Simulation summary

- C8H8Cl2N4 (space group P-1): r2SCAN+rVV10 minimum C–H interatomic distance 1.08 Å, minimum C–N interatomic distance 1.31 Å, minimum C–Cl interatomic distance 1.72 Å